{"formula": "TaV2PN", "sg": "Cmcm", "xc": "r2SCAN", "magnetic moment per atom [μ_B/atom]": 0.00}
{"formula": "AcOI", "sg": "P4/nmm", "xc": "rev-vdW-DF2", "magnetic moment per atom [μ_B/atom]": 0.00}
{"formula": "SrMnSi", "sg": "P4/nmm", "xc": "PBE", "magnetic moment per atom [μ_B/atom]": 0.00}
{"formula": "PbF2", "sg": "P4/nmm", "xc": "r2SCAN", "magnetic moment per atom [μ_B/atom]": 0.00}
{"formula": "Mn4GeS2", "sg": "I4/mmm", "xc": "r2SCAN", "magnetic moment per atom [μ_B/atom]": 0.00}
{"formula": "Li3LuO3", "sg": "P2_1/m", "xc": "HSEsol", "magnetic moment per atom [μ_B/atom]": 0.00}
{"formula": "La5Rh3In2", "sg": "I2_13", "xc": "r2SCAN", "magnetic moment per atom [μ_B/atom]": 0.00}
{"formula": "Ir3Se5Br", "sg": "Cm", "xc": "r2SCAN+rVV10", "magnetic moment per atom [μ_B/atom]": 0.00}
{"formula": "CsPdBr3", "sg": "Pm-3m", "xc": "optB86b-vdW", "magnetic moment per atom [μ_B/atom]": 0.00}
{"formula": "TmPdSn", "sg": "P-62m", "xc": "PBE", "remark": "4f moments left out", "magnetic moment per atom [μ_B/atom]": 0.00}
{"formula": "TiPtAs", "sg": "Pnma", "xc": "r2SCAN", "magnetic moment per atom [μ_B/atom]": 0.32}
{"formula": "Rb2VO3", "sg": "Cmcm", "xc": "r2SCAN+U", "magnetic moment per atom [μ_B/atom]": 0.00}